Q: What does DFT-PBE give for orthorhombic DyVC4 in #55?
A: The cell length a is 7.492 angstrom, the unit-cell parameter b is 10.07 angstrom and the unit-cell parameter c is 3.015 angstrom.

Q: What does DFT-PBEsol give for an ultrathin sheet of W2Se3Te (remark: doubtful)?
A: The valence band maximum below the vacuum level is 5.16 eV.